ferroelectric LiNbO3 (R3c), -0.5% uniaxial strain along [11-20] | HSE06@PBE | calculated E<sub>gap</sub> 5.5 eV [experiment: unstrained LiNbO3 (R3c): optical gap = 3.8 eV (optical absorption)]
Li2PtF6 (P42/mnm), +3% biaxial strain in the (001) plane, other dimensions held | DFT-PBEsol | calculated E<sub>gap</sub> 2.4 eV